Calculated properties

Al$_{3}$Ta$_{3}$C [Fd-3m, cubic] by r2SCAN meta-GGA -> formation enthalpy -0.46 eV atom⁻¹